| crystal | space group | case | theory | remark | result |
|---|---|---|---|---|---|
| bond-breaking step H2O* → OH* + hydrogen adatom on iridium (211) with a preadsorbed CH2CHCH2 density of 1.8 nm⁻² | - | 1.09 nm² of surface per periodic cell | rev-vdW-DF2 | - | length of the breaking O-H bond in the transition state 1.38 Å; magnitude of the imaginary frequency at the transition state in the rigid-slab approximation 1078 cm-1; transition-state net Bader charge of the adsorbate -0.19 e; ZPE correction to Ea,fwd -0.18 eV |
| SiO2 on Si0.75Ge0.25(001) strained to Si | - | Si dangling bond (backed by two Si and one Ge, a model of the Pb1 centre) with added SH near the interface, 1.0 Å into the Si0.75Ge0.25 from interface 1 | HSE06 | one site in one model; the site was built around H, so may be tight; a lower structure may be missing; the passivant also bonds to other atoms; its depth differs with its charge; not checked against measurements | binding energy of SH at the defect relative to a free SH radical (positive if bound), same charge 0 before and after 2.24 eV; binding energy of SH (positive for bound) referenced to the free SH radical, EF at the valence-band maximum of Si0.75Ge0.25 2.24 eV; binding energy (positive if bound) relative to a free SH radical, Fermi level at mid-gap of Si0.75Ge0.25 2.24 eV; binding energy of SH (positive for bound) referenced to the free SH radical, EF at the conduction-band minimum of Si0.75Ge0.25 2.11 eV |
| one O atom on free-standing pristine monolayer 1H-WSe2 | - | at its deepest site | HSE06-D3(BJ) on r²SCAN+rVV10 geometries | a lower site may be missing | calculated band gap at Γ for a periodic sheet of 81 atoms 2.10 eV |
| am-SiO2 with a surface OH concentration of 4.1 per nm² | - | C atom (in C7H9O2Si; bonded to H and 2 C; one of 5 alike) of the adsorbed product of the step O-SiPh(OMe)2* + H2O → O-SiPh(OH)(OMe)* + MeOH (earlier: SiPh(OMe)3 binds at O-H and loses OMe as MeOH), adsorbed at an areal density of 0.69/nm² | PBEsol ΔSCF on r²SCAN+rVV10 geometries | not checked against measurements; one small patch, and a learned potential made the glass; the surface is metastable, as it has a lower form; the product may have lower forms | core-level C 1s binding-energy shift (relative to C bonded to H and 2 C in gaseous SiPh(OMe)3, a mean over 2 such atoms) -0.38 eV |
| ZrO2 (Pca2₁) | - | epitaxially strained to the (101) plane of the polar phase at +2% biaxial strain, in its own lowest-energy orientation | PBEsol | not checked against measurements | min(apc, bpc, cpc) 5.078 Å; intermediate pseudocubic lattice parameter 5.152 Å; largest pseudocubic lattice parameter 5.265 Å |
| aqueous cleavage of the Si-H bond of Si(OH)-H on an edge of a ten-atom cage cut from silicon and capped with H, as on a (100) face (a cluster model of silicon) by F⁻ with NH4⁺ | - | 3 extra explicit H2O, [preassociated etchant] = 1 M, associative mechanism | r²SCAN-D4/SMD//B3LYP-D4 | this method missed its lab check; the vibrations don't confirm a saddle | first transition-state free energy referenced to the reactants at infinite separation (silicon–fluorine bond formation, 25 °C) 44.8 kJ mol⁻¹ |
| clean Ru(0001) | - | band of the antisymmetric W-C stretch of C bonded to O and W (one mode per cell) at the reacting site after the step W(CO)6 → W(CO)5* + CO*, cell covering 1.0 square nanometres | rev-vdW-DF2 | such values missed their lab check in r2SCAN+rVV10; the product may have lower forms | band position (harmonic approximation) 408 cm-1 |
| MFM capacitor at V = 0 (film: Pca21 Hf0.5Zr0.5O2 (001), both electrodes: W (110)) | - | film of 8 cation layers, cation-ordered alloy, lattice-matched bcc W, sharp interfaces and a single domain, cubic fluorite as the P = 0 reference, upward polarization, one extra O atom between bottom-counted cation planes 3 and 4, areal density (1/79) Å⁻², no net charge in the cell, plane numbering starting at the interface P points away from | r²SCAN+rVV10 | not checked against measurements | out-of-plane polar offset Δz(cation–anion) at cation plane 2 0.29 Å; out-of-plane polar offset Δz(cation–anion) at cation plane 3 0.27 Å; out-of-plane polar offset Δz(cation–anion) at cation plane 4 0.30 Å; out-of-plane polar offset Δz(cation–anion) at cation plane 5 0.31 Å; out-of-plane polar offset Δz(cation–anion) at cation plane 6 0.31 Å; out-of-plane polar offset Δz(cation–anion) at cation plane 7 0.32 Å |
| gaseous CrCpF | - | name: (cyclopentadienyl)fluorochromium | CCSD(T)//ωB97X-D3(BJ) | not checked against measurements | vertical IE 7.25 eV; IP_ad 6.97 eV; vertical electron affinity 0.53 eV; adiabatic electron affinity (EA_a) 0.85 eV; negative-ion vertical detachment energy 1.48 eV |
| hydroxylated α-Al2O3(0001) surface with 15.3 bridging OH groups per nm² | - | surface O atom (bonded to 2 Al, and to W of the adsorbate; level with the adsorbate-free surface's top heavy atom) beside the adsorbed product of the step O-H* + O-WCl4* → (O)2WCl3* + HCl (earlier: WCl5 binds at O-H and loses Cl as HCl), adsorbed at an areal density of 0.73/nm² | HSE06 ΔSCF on r²SCAN+rVV10 geometries | its lab check passed, but had no case like this; the product may have lower forms | O 1s BE (vs. E_vac of the adsorbate-free surface, one-point calibration to experiment) 534.24 eV; oxygen 1s core-electron binding energy shift (ΔCEBE) from the same level in the substrate 0.09 eV |
| amorphous In-Ga-Zn oxide (In:Ga:Zn = 2:1:2) | - | O atom (of a hydroxyl; neighbours Ga at 1.96 Å (which has 5 O), In at 2.26 Å (6 O), In at 2.26 Å (6 O); H at 1.004 Å; 1.0 Å from the defect) at interstitial H (charge +1; as a hydroxyl; nearest metals Ga at 2.5 Å, Ga at 2.5 Å, Zn at 2.6 Å, In at 2.7 Å and In at 2.7 Å) | LAK with a full core hole on r²SCAN geometries | such values missed their lab check; a learned potential made the glass; includes a lasting rearrangement of the glass | O K-edge absorption onset shift relative to the same atom without the defect 2.31 eV; O K-edge XAS centroid shift vs. the same atom in the defect-free structure 1.21 eV |
| the gas-phase protolysis MoI4 + N2H4 → Mo(NH2NH)I3 + HI | - | - | ωB97X-D3(BJ) | - | d(Mo–N) of the new bond in the first product 1.91 Å; MBO of the newly formed Mo–N bond in product 1 1.47; charge on Mo in the first product from Hirshfeld population analysis 0.43 e; r(H–I) for the bond formed in the second product 1.61 Å; Mayer bond order of the new H-I bond in the second product 0.99 |
| bare Ni(111) | - | ordered monolayer of the carboxylic acid C9H18O2 (R-COOH → RCOO* + ½ H2, R = octyl), 5.5 molecules per nm², 2 per cell | rev-vdW-DF2 | not checked against measurements; uncertain by about 0.2 μB | m_spin(coated FM slab) − m_spin(uncoated FM slab) 0.2 μB per molecule |
| HZO (HfZrO4) | No. 7 | C_O-Y_Zr, polar orthorhombic phase, Hf and Zr in alternate (001) planes, charge 0, spin 1/2, on the O site with 2 Hf and 1 Zr at a mean 2.11 Å, about C1 symmetry, nucleus: Hf with 6 O at 2.05 to 2.24 Å and 1 C at 2.17 Å, 2.17 Å from the atom with the most spin | HSE06 | this charge is never the stable one | Voronoi spin population of the atom -0.008 electrons; p-projected spin magnetization within the atom's PAW sphere -0.001 electrons; d-projected spin magnetization within the atom's PAW sphere -0.009 electrons |
| amorphous oxide of In and Zn in the atomic ratio 1:1 | - | O atom (bonded to 3 In and 2 Zn; 3.32 Å from the defect) at an O vacancy (charge 0; the missing O was bonded to 3 In; nearest metals In at 2.0 Å, In at 2.3 Å, In at 2.6 Å, Zn at 3.2 Å and Zn at 3.3 Å) | HSE06 on r²SCAN geometries | such values missed their lab check; a learned potential made the glass; it may ionize in a larger cell; the sign means little, as η is near 1 | oxygen-17 quadrupolar coupling C_Q 0.85 MHz |
| monoclinic P21/c HfO2 with 6.25% cation-site La doping and 1.56% of O sites vacant for charge compensation | - | 0% biaxial strain relative to the polar phase's (001) plane, lowest-energy orientation for this phase, one Hf30La2O63 SQS cell | r²SCAN | not checked against measurements | orientationally averaged static dielectric constant, clamped cell 18.6; static relative permittivity perpendicular to the film plane, strain held fixed, long axis along the normal and twofold axis lying in the plane 16.0; orientationally averaged ε∞ 4.56; smallest principal static relative permittivity, strain-clamped 15.6; median principal value of the static relative permittivity tensor, constant strain 19.9; maximum principal static dielectric constant, strain-clamped 20.2 |
| the reaction SiH2Cl2* → SiHCl2* + H* on Ru/Si-terminated CsCl-type RuSi(110) precovered with 12.3 O per nm² | - | 0.97 nm² cell | harmonic transition-state theory on rev-vdW-DF2 | this method missed its lab check on clean surfaces' barriers; the layer has a lower arrangement that the search missed; the surface itself rearranges; the search may have missed a lower arrangement of the layer; may include a further rebuilding of the surface; any barrier to entering the layer is left out; no saddle, and the path may rise further | decadic logarithm of the reactive sticking coefficient at 300 °C in the absence of blocking by the layer -5.0 |
| β-Si3N4(0001) with 6.0 NH2/nm² and 6.0 NH/nm² | - | band of the symmetric C-H stretch of CH3 bonded to C (one mode per cell) at the reacting site after the step N-H* + Si(nPr)(OMe)3 → N-Si(nPr)(OMe)2* + MeOH, cell covering 1.5 square nanometres | PBEsol | such values missed their lab check in r2SCAN+rVV10; the product may have lower forms | band position (harmonic approximation) 2933 cm-1 |
| Nb | Im-3m | Co on Nb's site at the coherent twin boundary on (112), after sliding sideways from the ideal structure | r²SCAN | - | net atomic charge of Co from Bader analysis, site nearest the fault plane -0.88 e; dNN(Co), site closest to fault plane 2.709 Å; net atomic charge of Co from Bader analysis, far from the fault -0.89 e; shortest interatomic distance to Co at a site far from the fault 2.777 Å; defect relaxation volume away from the fault, in the bulk-like region -7.3 Å^3 |
| wurtzite GaN | P63mc | Li on Ga's site next to Zn on Ga's site, charge -1, spin 1, about Cs symmetry, nucleus: N with 3 Ga at 1.95 Å and 1 Li at 2.28 Å, with the most spin | HSE06 | - | ¹⁴N isotropic hyperfine coupling constant 13.2 MHz; dipolar hyperfine coupling T of ¹⁴N (A∥ = A_iso + 2T) 17.9 MHz; CQ(¹⁴N) 4.39 MHz; EFG asymmetry parameter η 0.03; Voronoi spin population of the atom 0.775 electrons; l = 0 projected spin population in the atom's PAW sphere 0.019 electrons |
| the reaction Co(iPr-amd)2(g) + Si2H6(g) → CoSi2(s) + 2 HiPr-amd(g) + 2 H2(g) | - | HiPr-amd: N,N'-diisopropylacetamidine, iPr-amd: N,N'-diisopropylacetamidinate | optB88-vdW//rev-vdW-DF2 | this method missed its lab check, putting depositions too far uphill | ΔEel for the reaction -3.23 eV; reaction Gibbs energy at 200 °C with all gaseous species at partial pressures of 1 bar -4.34 eV; reaction Gibbs energy at 300 °C with all gaseous species at partial pressures of 1 bar -4.58 eV; reaction Gibbs energy at 400 °C with all gaseous species at partial pressures of 1 bar -4.83 eV |
| amorphous oxide of In and Zn in the atomic ratio 2:1 | - | O atom (bonded to 3 In and 1 Zn; 3.25 Å from the defect) at an O vacancy (charge 0; the missing O was bonded to 4 In; nearest metals In at 1.7 Å, In at 2.4 Å, In at 2.5 Å, In at 2.8 Å and Zn at 3.7 Å) | r²SCAN | not checked against measurements; a learned potential made the glass; includes a lasting rearrangement of the glass; with the core hole its sign may differ | initial-state O 1s core-level binding energy shift relative to the O average in the defect-free film -0.15 eV; initial-state oxygen 1s core-electron binding energy minus that of the same atom without the defect 0.08 eV |
| the reaction Mo(NH2)(PF3)2* → Mo(NH2)(PF3)* + PF3* on Mo/N-terminated β-Mo2N(001) | - | - | r²SCAN+rVV10//rev-vdW-DF2 | this method puts whole depositions too far uphill | reaction energy relative to isolated adsorbed species, without coadsorbate interactions 0.16 eV |
| Si3H8(ads) on (Co,Si)-terminated CoSi(100) with CO(ads) already present at 3.4 nm⁻² | - | 1.17 nm² of surface per periodic cell | rev-vdW-DF2 | this method missed its lab check on clean surfaces; it may split as it lands | surface binding energy of the adsorbate, Eb (negative if bound) -2.42 eV |
| dissociation of adsorbed Cu(hfac)(cod) into adsorbed Cu(cyclo[CCH2CH2CHCHCH2CH2CH])(hfac) and adsorbed H on Al-terminated θ-CuAl2(001) carrying 1.6 preadsorbed CH3CH(CH2)CH3 per nm² | - | 1.83 nm² cell, cod: 1,5-cyclooctadiene, hfac: hexafluoroacetylacetonate | harmonic transition-state theory on r²SCAN+rVV10//rev-vdW-DF2 | the same calculation in rev-vdW-DF2 missed its lab check on clean surfaces' barriers; the surface itself rearranges; an adsorbed state may be short-lived; it may split as it lands; the layer has a lower arrangement that the search missed; the barrier may be too high, as the path starts above the reactants' lowest state; the barrier may be too low, as DFT didn't follow the whole path; may be too fast, as any rise to the separated fragments isn't counted | log10(kf/s⁻¹) at 200 °C 1.5; log10(kf/s⁻¹) at 300 °C 3.5; log10(kf/s⁻¹) at 400 °C 4.9 |
| isolated Cr adatom on F-passivated Si(111) with one F per top-layer Si atom | - | - | transition-state theory on HSE06//r²SCAN+rVV10 with r²SCAN+rVV10's prefactor | the same calculation in r2SCAN+rVV10 missed its lab check on barriers; the program warned about an electronic state; an idealized termination; only a scale, as the barrier is under 3 kT | hop frequency per pathway in the easiest direction at 250 °C 3.2e+11 s⁻¹; hop frequency per pathway in the easiest direction at 400 °C 5.5e+11 s⁻¹ |
| W(110)-(2×1) with 0.5 ML of O in threefold hollow sites | - | surface W atom (bonded to O and 10 W, and to O of the adsorbate; 1.2 Å below the adsorbate-free surface's top heavy atom) beside the adsorbed product of the step H2O → OH* + H* (H2O dissociates at a bond to H), adsorbed at an areal density of 0.88/nm² | PBEsol ΔSCF on r²SCAN+rVV10 geometries | its lab check passed, but had no case like this; the product may have lower forms | W 4f7/2 BE (vs. EF, one-point calibration to experiment) 31.70 eV; tungsten 4f7/2 core-electron binding energy shift (ΔCEBE) from the same level in the substrate 0.31 eV |
| SiH3N(CH3)2 adsorbed on the Si/Ti termination of Ti5Si3(0001) | - | - | RPBE//rev-vdW-DF2 | the same calculation in rev-vdW-DF2 missed its lab check on binding energies; the program warned about an electronic state | free energy of adsorption with harmonic vibrational contributions at 200 °C and 10 Pa -0.32 eV; free energy of adsorption with harmonic vibrational contributions at 300 °C and 10 Pa -0.02 eV; free energy of adsorption with harmonic vibrational contributions at 400 °C and 10 Pa 0.28 eV |
| hafnon (hafnium silicate) | - | Y_Hf-H_i, charge -1, spin 1/2, about C1 symmetry, nucleus: Hf with 8 O at 2.09 to 2.33 Å, 4.07 Å from the atom with the most spin | DD-PBE0 on HSE06 geometries | this charge is never the stable one | Voronoi spin population of the atom 0.010 electrons |
| otherwise H-covered Si0.5Ge0.5(001)-2×1 | - | band of the antisymmetric deformation of GeH3 bonded to Si (4 modes per cell) at the reacting site after the step Ge2H6(g) → GeH3* + GeH3* (at the two atoms of one dimer (bare Si and bare Si)), 2.5 nm² cell | r²SCAN+rVV10 | not checked against measurements; the product may have lower forms | IR intensity per cell with the field normal to the surface 2.8 km/mol |
| HfO2 | Pca21 | Si on Hf's site next to a vacancy of O, charge -3, spin 1/2, on the O site with 3 Hf at a mean 2.10 Å, about C1 symmetry, nucleus: Hf with 7 O at 2.06 to 2.26 Å, 5.48 Å from the atom with the most spin | HSE06 | the electron may be partly the host's own | Voronoi spin population of the atom 0.007 electrons; l = 0 projected spin population in the atom's PAW sphere 0.001 electrons; d-projected spin magnetization within the atom's PAW sphere 0.006 electrons |
| amorphous oxide with a metal composition of In:Ga:Zn = 1:3:6 | - | Zn atom (neighbours O at 1.90, 1.96 and 1.98 Å; nearest metal Zn at 2.69 Å; 1.9 Å from the defect) at an O vacancy holding one H (charge 0; as H on metal; the missing O was bonded to 1 Ga and 3 Zn; nearest metals Zn at 1.5 Å, Zn at 1.9 Å, Zn at 2.3 Å, Ga at 2.5 Å and In at 3.6 Å) | HSE06 on r²SCAN geometries | a learned potential made the glass; it may ionize in a larger cell; this form is never the stable one in HSE06 | site-projected s spin magnetisation (PAW sphere) 0.057 electrons; p-projected spin density integrated over the atomic PAW sphere 0.060 electrons; d spin density integrated over the atom's PAW sphere 0.013 electrons |